According to DFT-r2SCAN, the vacancy–fluorine complex (V_Si–F_i) in 4H-CSi (Si_k site, net magnetic moment 1 μB when the charge is -2 and 0 μB when it is -3) has a mass-weighted displacement ΔQ between the charge states (-2/-3) of 1.08 amu^½ Å and a largest displacement of an atom between the charge states (-2/-3) of 0.19 Å.